Simulation summary

Q: What does r2SCAN, at 300 K with vibrations give for monoclinic GaAl2V3O12 (space group C2)?
A: The r2SCAN volume at 300 K including vibrational effects is 15.75 Å^3/atom.

Q: What does r2SCAN+rVV10 give for orthorhombic CuTiSbS4 (space group Pnma)?
A: The calculated density is 4.26 g/cc, the decomposition energy ΔE_d (compound minus competing phases) is 49 meV/atom, the cohesive energy (E_coh) is 4.25 eV per atom and the DOS(E_F) is 0.07 per eV per atom.

Task: estimate the r2SCAN+U result for monoclinic BaFe2TiO6 (space group Cm).
Answer: average volume per atom 12 Å^3/atom

Q: What does r2SCAN+rVV10 give for monoclinic Cu5InTe4 (space group Pm)?
A: The average volume per atom is 23 Å^3/atom.